formula & space group & system & method & remark & result & lab value \\
\hline
Zr2WS2Se4 & P3m1 & - & r2SCAN+rVV10 & - & calculated band gap 0.00 eV & - \\
CN$_{2}$RuTa$_{2}$ & Pm, #6 & - & DFT-PBEsol & - & density of states within about 0.2 eV of the Fermi level 0.497 states/eV per atom; Drude plasma energy (mean over directions) 2.913 eV; resistivity times mean free path, ρλ (mean over directions) 16.73 10⁻¹⁶ Ω m² & - \\
PbBrI & R-3m & - & DFT (LDA) & - & lowest optical phonon at the zone centre (negative if imaginary) 18.29 cm⁻¹ & - \\
orthorhombic AuK2As & Cmcm, no. 63 & - & PET-MAD-S 1.6 (machine-learned potential) & - & lowest optical phonon at the zone centre (negative if imaginary) 44.01 cm⁻¹; mean lattice thermal conductivity at 300 K 0.811 W/(m K); mean lattice thermal conductivity at 300 K with a single isotope of each element 0.812 W/(m K) & - \\
SnZn4Se5 & Imm2 & +1% biaxial strain in the (001) plane & DFT-PBEsol & doubtful & mean electronic relative permittivity 8.706; long-wavelength refractive index (mean over directions) 2.951 & - \\
C49-Si$_{2}$Ti & - & - & r2SCAN+D3(BJ)-ATM & - & calculated band gap 0.00 eV & band gap 0 eV (C49, metallic, no gap) \\
SnPb5S6 & P-31m & - & DFT-PBEsol & - & volume 25.7 Å³ per atom & - \\
Hf$_{2}$PtV$_{3}$ & R$\bar{3}$m, #166 & - & HSEsol+SOC & - & density of states within about 0.2 eV of the Fermi level 0.599 states/eV per atom & - \\
AgMg$_{3}$Ru$_{2}$ & P4/mmm, #123 & - & DFT-HSE06 & - & calculated band gap 0.00 eV & - \\
WPtHg & P4/nmm & - & DFT-HSE06 & - & density of states within about 0.2 eV of the Fermi level 0.374 states/eV per atom & - \\
MnNiO$_{2}$ & Cmmm, #65 & - & MN15-L & doubtful & net moment 1.65 μB per atom & - \\
CuIn$_{4}$Ni & P4/mmm, #123 & - & r2SCAN+rVV10 & - & volume 19.8 Å³ per atom & - \\
SnZnZr$_{2}$ & I4/mmm, #139 & cell parameters taken from MgZr$_{2}$Sn & DFT-PBEsol & - & resistivity times mean free path, ρλ (in the basal plane) 11.73 10⁻¹⁶ Ω m²; resistivity times mean free path, ρλ (along c) 22.73 10⁻¹⁶ Ω m² & - \\
orthorhombic S$_{2}$Si & - & -2.25% [010] uniaxial strain, lateral dimensions fixed & HSE06+D3(BJ) & - & calculated smallest direct gap 4.205 eV & - \\
PbS$_{3}$Se$_{2}$Zn$_{4}$ & C2/m, #12 & - & DFT-PBEsol & - & volume 19.1 Å³ per atom & - \\
Mg$_{3}$NiO$_{4}$ & Pm$\bar{3}$m, #221 & +3% strain applied along the [110] axis & DFT (LDA) & - & net moment 0.00 μB per atom & - \\